Simulation summary

r²SCAN+rVV10 predicts that a surface F atom (bonded to Al; 0.1 Å below the adsorbate-free surface's top heavy atom; one of 6 alike) beside intact adsorbed acetylacetone (enol) on F-covered AlN(0001) (3 F per 4 topmost Al) (1.00 nm⁻² coverage) (remark: the slab has an unscreened polarization field; a bond of the surface opens) has a bond length F-Al of 1.66 Å.